Simulation summary

the Ba-Pd-Au compound Ba2Pd5Au12 in R-3m was studied in DFT (r2SCAN), where its avg. Im ε_inter for λ from 800 to 2500 nm equals 26.